First-principles data

| compound | symmetry | case | method | work function φ [eV] |
|---|---|---|---|---|
| MnFe3Ni2(1 1 0) | #99 | 6.0 Å thick layer | DFT-PBEsol | 4.72 |
| GdOs2(10-10) | #194 | 4.6 Å thick layer | DFT-PBEsol | 3.05 |
| Pt2Pd4In(0 0 1) | #12 | 12.5 Å thick layer | DFT-PBEsol | 5.41 |
| Sc2Ni3Zn(10-10) | #194 | 12.9 Å thick layer | r²SCAN+rVV10 | 3.59 |
| LaAgInGa | F-43m | (110) surface, 12.6 Å film | DFT-r2SCAN | 3.83 |
| SrRhBi(0 1 0) | #11 | 6.8 Å thick layer | HSEsol | 3.40 |
| La6CN2(0 0 1) | #2 | 8.3 Å thick layer | DFT-HSE06 | 2.53 |
| RhPdBi4 | P4/mmm | (101) surface, 7.7 Å film | DFT-r2SCAN | 4.23 |